DFT (PBEsol) gives the (100) surface of InGa3Al2P6 (space group C2) (17.6 Å film) a surface energy of 0.93 J m⁻².
PET-MAD-S 1.6 (machine-learned potential) predicts that a (100)-oriented Pb4Se3Te surface (space group Imm2) (film thickness 12.4 Å) has a surface energy of 0.16 J m⁻².
PET-OMat-S (machine-learned potential) gives a (0001)-oriented ZrFe6Ge4 surface (space group R-3m) (film thickness 6.6 Å) (remark: not the ground state) a surface energy of 1.35 J m⁻².
DFT (PBEsol) gives a (010)-oriented Ti2K2O5 surface (space group C2/m) (film thickness 7.5 Å) a surface energy of 0.57 J m⁻².
hybrid DFT (HSE06) gives a (100)-oriented IrTi2Si2 surface (space group P4/mbm) (film thickness 12.2 Å) (remark: doubtful: it includes the strain energy of another functional's geometry) a surface energy of 2.45 J m⁻².
hybrid DFT (HSE06) gives the (100) surface of SrNbO3 (space group Pnma) (11.3 Å film) (remark: doubtful: it includes the strain energy of another functional's geometry) a surface energy of 1.31 J m⁻².
hybrid DFT (HSE06) gives a (100)-oriented Sb4SeTe5 surface (space group Imm2) (film thickness 8.7 Å) (remark: doubtful: it includes the strain energy of another functional's geometry) a surface energy of -0.01 J m⁻².
AM05 gives a (110)-oriented CuCaO2 surface (space group Cmmm) (film thickness 18.9 Å) (remark: doubtful: it includes the strain energy of another functional's geometry) a surface energy of 1.24 J m⁻².
DFT (r2SCAN) predicts that the (010) surface of Sr2Sc2O5 (space group C2/m) (6.2 Å film) has a surface energy of 1.04 J m⁻².
hybrid DFT (HSE06) predicts that the (11-20) surface of Ti3MoC3N (space group R3m) (7.6 Å film) (remark: doubtful: it includes the strain energy of another functional's geometry) has a surface energy of 3.31 J m⁻².
HSEsol predicts that a (110)-oriented AuRuTa surface (space group I4mm) (film thickness 4.7 Å) (remark: doubtful: it includes the strain energy of another functional's geometry) has a surface energy of 2.21 J m⁻².
optB88-vdW gives a (100)-oriented Ga2Rh2Sr surface (space group P4/nmm) (film thickness 8.7 Å) (remark: doubtful: it includes the strain energy of another functional's geometry) a surface energy of 1.25 J m⁻².